First-principles data

reconstructed clean monoclinic HfO$_{2}$(001) after replacing O with S at a density of 8.5 per nm², recoil ejection of HfS from the surface, E$_{kick}$ = 15.58 eV away from the surface along its normal, on HfS as a whole incl. bridging ligands, single run, 2 Hf-O, 3 Hf-S and 1 S-Hf anchoring bonds, Hf 1.38 Å below the topmost atom, 1.06 nm² cell, 0 K, fragment tracked as kicked atoms with attached ligands, dissociated ones removed | r²SCAN molecular dynamics | total on-site magnetic moment of the departing fragment's atoms at 14.91 fs: 0.00 μB | total on-site magnetic moment of the departing fragment's atoms at 30.39 fs: 0.00 μB | total on-site magnetic moment of the departing fragment's atoms at 47 fs: 0.00 μB | total on-site magnetic moment of the departing fragment's atoms at 61.85 fs: 0.00 μB | total on-site magnetic moment of the departing fragment's atoms at 82.85 fs: 0.00 μB | total on-site magnetic moment of the departing fragment's atoms at 103.84 fs: 0.00 μB
initially clean W(110) with 7.1 H atoms added per nm², recoil ejection of WH from the surface, 11.43 eV outward recoil normal to the surface applied to all of WH including shared ligands, one trajectory, 10 W-W, 2 W-H, 2 H-W bonds to the surface, W 1.07 Å below the highest atom, A = 0.85 nm², T = 0 K, fragment tracked as kicked atoms plus retained ligands, lost pieces excluded | r²SCAN molecular dynamics | total on-site magnetic moment of the departing fragment's atoms at 16.19 fs: 0.00 μB | total on-site magnetic moment of the departing fragment's atoms at 31.59 fs: 1.44 μB | total on-site magnetic moment of the departing fragment's atoms at 50.23 fs: 2.14 μB | total on-site magnetic moment of the departing fragment's atoms at 71.83 fs: 2.62 μB | total on-site magnetic moment of the departing fragment's atoms at 95.65 fs: 3.74 μB | total on-site magnetic moment of the departing fragment's atoms at 127.57 fs: 4.18 μB